Within r²SCAN, In2BiSe4 (P4/nnc) is found to have a formation enthalpy of -0.61 eV atom⁻¹.

Within rSCAN, In2GaP3 (I-4m2) (remark: doubtful: it includes the strain energy of another functional's geometry) is found to have a formation enthalpy of -0.40 eV atom⁻¹.

InGa2Al2As5 (Imm2) was studied in PBE, where its formation enthalpy equals -0.37 eV atom⁻¹.

InCuO (Cmme) was studied in PBE (remark: doubtful: it includes the strain energy of another functional's geometry), where its formation enthalpy equals -0.42 eV atom⁻¹.

Within PBEsol, Ta2O4S (C2/m) is found to have a formation enthalpy of -2.25 eV atom⁻¹.

Within MACE-MPA-0 (machine-learned potential), ScTaNO (P-6m2) is found to have a formation enthalpy of -2.11 eV atom⁻¹.

GaB5N3P3 (P-6m2) was studied in rev-vdW-DF2, where its formation enthalpy equals 0.14 eV atom⁻¹.

Within LDA, Zr4HfO10 (Immm) (remark: doubtful: it includes the strain energy of another functional's geometry) is found to have a formation enthalpy of -3.93 eV atom⁻¹.